formula & system & theory & result \\
\hline
α-cristobalite SiO2(101) with 4.9 single silanols per nm² & reaction O-AlEt2* + H2O → O-AlEt(OH)* + C2H6 (co-reactant's ligand exchange; following O-H* + AlEt3 → O-AlEt2* + C2H6; the grafted Al is bonded to one O and one OH of the surface), 1.63 nm² cell & r2SCAN+rVV10 & r(Al-O), bond formed, in the product geometry 1.70 Å; r(H-O), bond formed, in the product geometry 0.99 Å \\
hydroxylated α-Al2O3(0001), with 15.3 bridging OH per nm² & reaction O-H* + AlMe3 → O-AlMe2* + CH4 (first ligand exchange), 1.37 nm² cell & r2SCAN+rVV10 & r(Al-O), bond formed, in the product geometry 1.94 Å \\